crystal  case  functional  remark  result
an isolated pair of neutral B and N atoms  lowest electronic state found, head-on collision, by centre-of-mass energy  scalar-relativistic PBE0  not checked against measurements  minimum approach distance at an energy of 1000 eV 0.1888 Å; minimum approach distance at an energy of 3000 eV 0.0970 Å
an isolated pair of neutral Ru and Sb atoms  lowest electronic state found, head-on collision, by centre-of-mass energy  scalar-relativistic r2SCAN  not checked against measurements  minimum approach distance at an energy of 1 eV 1.935 Å; minimum approach distance at an energy of 3 eV 1.857 Å; minimum approach distance at an energy of 10 eV 1.697 Å; minimum approach distance at an energy of 30 eV 1.488 Å; minimum approach distance at an energy of 100 eV 1.219 Å; minimum approach distance at an energy of 300 eV 0.960 Å
isolated Ti⁰–Sn⁰ atom pair  lowest electronic state found, head-on collision, by centre-of-mass energy  scalar-relativistic ωB97M-V  not checked against measurements  minimum approach distance at an energy of 1000 eV 0.607 Å; minimum approach distance at an energy of 3000 eV 0.4203 Å
an isolated pair of neutral Fe and Se atoms  lowest electronic state found, head-on collision, by centre-of-mass energy  scalar-relativistic MP2  not checked against measurements; far from CCSD(T), as second order isn't enough  minimum approach distance at an energy of 10 eV 1.440 Å; minimum approach distance at an energy of 30 eV 1.237 Å